At the DD-PBE0 on HSE06 geometries level, the complex formed by an oxygen dopant on a nitrogen site and a zirconium dopant on an aluminum site (O$_{\mathrm{N}}$–Zr$_{\mathrm{Al}}$) in aluminium nitride (charge 0, spin 1, about Cs symmetry, nucleus: Al with 3 N at 1.88 to 1.93 Å and 1 O at 1.97 Å, 2.76 Å from the atom with the most spin) (remark: the ground state is unsure) shows a ²⁷Al nuclear quadrupole coupling constant (NQCC) of 12.5 MHz and a local spin population from Voronoi analysis of 0.187 electrons.